Calculated properties

transfer of the CH3C(O)CHC(CH2)O ligand from adsorbed Ru(CH3C(O)CHC(CH2)O) to the Ru(10-15) surface, giving Ru* and CH3C(O)CHC(CH2)O* was studied in harmonic transition-state theory on RPBE//rev-vdW-DF2 (remark: no saddle, and the path may rise further), where its log10 of the forward rate constant in s⁻¹ at 200 °C equals 3.5, its log10 of the forward rate constant in s⁻¹ at 300 °C equals 5.2, its log10 of the forward rate constant in s⁻¹ at 400 °C equals 6.4 and its log10 of the backward rate constant in site⁻¹ s⁻¹ at 300 °C and unit coverages equals 8.4.
conversion of surface-bound cyclo[C(CHCH)CHCHCHCH] to cyclo[C(CCH)CHCHCHCH] by O adatoms, with OH* as co-product, on Mo(110) was studied in harmonic transition-state theory on rev-vdW-DF2 (remark: this method missed its lab check on barriers), where its log10 k_fwd (s⁻¹ per site, unit coverages) at 200 °C equals -4.3, its log10 k_fwd (s⁻¹ per site, unit coverages) at 300 °C equals -1.2, its log10 k_fwd (s⁻¹ per site, unit coverages) at 400 °C equals 1.0 and its log10 of the backward rate constant in site⁻¹ s⁻¹ at 300 °C and unit coverages equals 5.1.